compound; space group; case; functional; result
ditantalum carbide; P-3m1, No. 164; Ge diffusing by the vacancy mechanism, substitutional on the Ta site, paired with V_Ta; r2SCAN; "magnetic moment of Ge in the lowest-energy state 0 Bohr magnetons; ground-state relaxation volume -1.7 Å³; shortest Ge–Ta interatomic distance in the most stable configuration 2.68 Å; shortest Ge–C interatomic distance in the most stable configuration 2.99 Å"
hafnium metal; P6_3/mmc, No. 194; Ge on a lattice site; r2SCAN; "μ(Ge) 0 Bohr magnetons; relaxation volume ΔV_rel -9.4 Å³; closest Ge-Hf contact 3.06 Å"